With PET-OMAD-S (machine-learned potential), we obtain for trigonal TaSi2CGe2 (space group P3m1) a cell volume per atom of 16.3 A^3/atom.
Calculations on orthorhombic Ga2TeSe (space group Fmmm) with MACE-MPA-0 (machine-learned potential) yield a cell volume per atom of 26.7 A^3/atom.